DFT results

a-InGaZnO$_4$ (cooling rate 3 K/ps), Ga atom (bonded to 4 O; 3.30 Å from the defect) at interstitial H (charge -1; as H on metal; nearest metals Zn at 1.7 Å, Ga at 1.8 Å, Ga at 3.0 Å, Zn at 3.3 Å and Ga at 3.3 Å) by r2SCAN (remark: not checked against measurements; a learned potential made the glass; usually not the lowest form at this charge; includes a lasting rearrangement of the glass; without the cell's charged background, about 0.2 eV higher per unit of positive charge; with the core hole its sign may differ) → initial-state Ga 1s core-level binding energy shift relative to the Ga average in the defect-free film -0.45 eV, defect-induced initial-state shift in the Ga 1s binding energy of the same atom -0.15 eV